Computed values

PBEsol (partly with r²SCAN force constants) + T-matrix and Boltzmann transport predicts that silver substituting for carbon (AgC) in 4H-SiC (4H, hexagonal carbon site, +3 charge state, defect density 1e20 cm⁻³, electron-phonon scattering neglected) (remark: the same calculation in r2SCAN missed its lab check on dopants that give free carriers; from a small supercell, whose images affect the defect strongly) has an average phonon-defect scattering rate at 2 THz due to the mass difference only of 1.2 ns⁻¹, an average phonon-defect scattering rate at 3 THz due to the mass difference only of 9.8 ns⁻¹, an average phonon-defect scattering rate at 4 THz due to the mass difference only of 71 ns⁻¹, an average phonon-defect scattering rate at 6 THz due to the mass difference only of 260 ns⁻¹, an average phonon-defect scattering rate at 8 THz due to the mass difference only of 73 ns⁻¹ and an average phonon-defect scattering rate at 12 THz due to the mass difference only of 80 ns⁻¹.